Computed values

Within ωB97M-V//ωB97X-D3(BJ), the gas-phase dissociative ionization e⁻ + GaCl3(NHMe2) → GaCl2(NHMe2) + Cl⁺ + 2 e⁻ (remark: not checked against measurements) is found to have a reaction threshold energy from thermochemistry at 0 K of 17.53 eV.